Computed values

| compound | space group | system | functional | remark | result |
|---|---|---|---|---|---|
| Ti2GeSi3 | C2 | - | r2SCAN+rVV10 | - | electronic DOS in a window of about ±0.2 eV centered on the Fermi energy 0.349 states/eV per atom |
| intermetallic Ta2W4Mo | R-3m | - | HSE06 | - | electronic DOS in a window of about ±0.2 eV centered on the Fermi energy 0.295 states/eV per atom |
| Mg2TiCu | I4/mmm | on the lattice of Mg2ZrCu | PBEsol | - | electronic DOS in a window of about ±0.2 eV centered on the Fermi energy 0.642 states/eV per atom |
| intermetallic Ti2Co3Al | R-3m | constrained to the Sc2Co3Al lattice | MS-B86bl | - | electronic DOS in a window of about ±0.2 eV centered on the Fermi energy 0.909 states/eV per atom |
| CaMg2Pd3 | P4/mmm | on the lattice of CaMg2Ag3 | optPBE-vdW | - | electronic DOS in a window of about ±0.2 eV centered on the Fermi energy 0.409 states/eV per atom |
| intermetallic BaPdAlGa | R3m | - | r²SCAN | - | electronic DOS in a window of about ±0.2 eV centered on the Fermi energy 0.720 states/eV per atom; Fermi-surface average of vF 3.913 10⁵ m/s |
| intermetallic La4Mg3Ga | R-3m | ε_[1-100] = -1.5%, uniaxial | HSEsol | - | electronic DOS in a window of about ±0.2 eV centered on the Fermi energy 0.836 states/eV per atom; elastic strain energy 1.379 meV/atom; uniaxial stress (tension positive) -1.012 GPa |
| ScBiS2 | C2/c | -1.6% uniaxial strain along [010] | r²SCAN | - | electronic DOS in a window of about ±0.2 eV centered on the Fermi energy 0.118 states/eV per atom; uniaxial stress (tension positive) -1.169 GPa |
| YIrSi3 | I4mm | - | PBEsol+SOC | - | electronic DOS in a window of about ±0.2 eV centered on the Fermi energy 0.275 states/eV per atom |
| Ta2NbWSe6 (tantalum niobium tungsten selenide) | R3 | - | LDA | - | electronic DOS in a window of about ±0.2 eV centered on the Fermi energy 0.650 states/eV per atom |
| intermetallic Ba2Mg | I4/mmm | constrained to the Ba2Al lattice | WC | - | electronic DOS in a window of about ±0.2 eV centered on the Fermi energy 1.365 states/eV per atom; Fermi-surface average of vF 3.131 10⁵ m/s |
| V2WRh | P4/mmm | on the lattice of Ti2WRh | r²SCAN | - | electronic DOS in a window of about ±0.2 eV centered on the Fermi energy 1.194 states/eV per atom; Fermi-surface average of vF 2.186 10⁵ m/s; Drude plasma energy ħω_p averaged over directions 3.908 eV; bare in-plane plasma frequency ωp,ab 4.080 eV; (ρλ)_avg over directions 9.132 10⁻¹⁶ Ω m²; basal-plane ρλ 8.386 10⁻¹⁶ Ω m² |
| HfTiPd | P4/nmm | on the lattice of HfTiCu | HSE06 | - | electronic DOS in a window of about ±0.2 eV centered on the Fermi energy 0.576 states/eV per atom |
| intermetallic WTaRuNi | Pmmm | - | r²SCAN | - | electronic DOS in a window of about ±0.2 eV centered on the Fermi energy 0.679 states/eV per atom; Fermi-surface average of vF 5.133 10⁵ m/s; Drude plasma energy ħω_p averaged over directions 6.477 eV; (ρλ)_avg over directions 7.224 10⁻¹⁶ Ω m² |
| AlP3 (aluminum phosphide) | R-3m | - | HSEsol | - | electronic DOS in a window of about ±0.2 eV centered on the Fermi energy 0.028 states/eV per atom |
| Hf2TiVN | P4/mmm | - | HSE06 | - | electronic DOS in a window of about ±0.2 eV centered on the Fermi energy 0.504 states/eV per atom |
| Zr2PdAl3 | R-3m | +3% uniaxial strain along [1-100] | r²SCAN | - | electronic DOS in a window of about ±0.2 eV centered on the Fermi energy 0.871 states/eV per atom; elastic strain energy 9.844 meV/atom; uniaxial stress (tension positive) 5.921 GPa |
| CuO (copper oxide) | P42/mmc | constrained to the PdO lattice | r2SCAN+rVV10 | - | electronic DOS in a window of about ±0.2 eV centered on the Fermi energy 0.580 states/eV per atom; Fermi-surface average of vF 2.842 10⁵ m/s |
| intermetallic WNi2Cu | P4/mmm | - | r2SCAN+rVV10 | - | electronic DOS in a window of about ±0.2 eV centered on the Fermi energy 0.547 states/eV per atom; Fermi-surface average of vF 4.265 10⁵ m/s; Drude plasma energy ħω_p averaged over directions 5.591 eV; bare in-plane plasma frequency ωp,ab 5.801 eV; free-carrier plasma energy in the c direction 5.146 eV; (ρλ)_avg over directions 8.971 10⁻¹⁶ Ω m² |
| intermetallic Hf3ScAg4 | I4mm | - | rev-vdW-DF2 | - | electronic DOS in a window of about ±0.2 eV centered on the Fermi energy 0.619 states/eV per atom |
| intermetallic CuAg | I41/amd | - | HSE06 | - | electronic DOS in a window of about ±0.2 eV centered on the Fermi energy 0.235 states/eV per atom; Fermi-surface average of vF 14.17 10⁵ m/s; G_VRH 23.69 GPa; isotropic Young's modulus in the Voigt–Reuss–Hill (VRH) scheme 65.98 GPa; C11 110.8 GPa; C12 102.3 GPa |
| ThCr2Si2-type SrCo2Si2 | - | - | r2SCAN+rVV10 | - | electronic DOS in a window of about ±0.2 eV centered on the Fermi energy 0.342 states/eV per atom |
| intermetallic TiV2Mn3 | P4/mmm | constrained to the TiNb2Mn3 lattice | PBEsol | doubtful | electronic DOS in a window of about ±0.2 eV centered on the Fermi energy 0.459 states/eV per atom; spin polarisation near the Fermi level -45.05 %; largest on-site spin moment 1.122 Bohr magnetons |
| MoAs2 (molybdenum arsenide) | C2/m | ε_[001] = +3%, uniaxial | LDA | - | electronic DOS in a window of about ±0.2 eV centered on the Fermi energy 0.338 states/eV per atom |
| NiCuIn | F-43m | - | HSE06 | - | electronic DOS in a window of about ±0.2 eV centered on the Fermi energy 0.398 states/eV per atom; Fermi-surface average of vF 9.619 10⁵ m/s; G_VRH 10.69 GPa; isotropic Young's modulus in the Voigt–Reuss–Hill (VRH) scheme 30.91 GPa; C11 113.1 GPa; C12 85.95 GPa |
| TaNbCo3Cu | R3m | - | LDA (VWN) | - | electronic DOS in a window of about ±0.2 eV centered on the Fermi energy 1.226 states/eV per atom |
| Pb3SnO (lead tin oxide) | Pm-3m | - | HSE06 | - | electronic DOS in a window of about ±0.2 eV centered on the Fermi energy 0.208 states/eV per atom; G_VRH 22.43 GPa; isotropic Young's modulus in the Voigt–Reuss–Hill (VRH) scheme 59.81 GPa; C11 104.9 GPa; C12 37.28 GPa; C44 16.94 GPa |
| ordered Ca0.5Sr1.5Zn | P4mm | - | optB88-vdW | - | electronic DOS in a window of about ±0.2 eV centered on the Fermi energy 0.811 states/eV per atom |
| NbAuB | P-62m | on the lattice of NbNiB | PBEsol | - | electronic DOS in a window of about ±0.2 eV centered on the Fermi energy 0.480 states/eV per atom |
| ordered NiGa0.5Al0.5 | P63/mmc | - | r²SCAN | - | electronic DOS in a window of about ±0.2 eV centered on the Fermi energy 0.427 states/eV per atom |
| primitive-mixed CuAu Cu2ZnSnS4 | - | - | PBEsol | - | electronic DOS in a window of about ±0.2 eV centered on the Fermi energy 0.081 states/eV per atom; energy relative to the I-4 phase 3.17 meV/atom |
| MgSc2O (magnesium scandium oxide) | R3m | - | HSE06 | - | electronic DOS in a window of about ±0.2 eV centered on the Fermi energy 0.543 states/eV per atom; Fermi-surface average of vF 3.654 10⁵ m/s |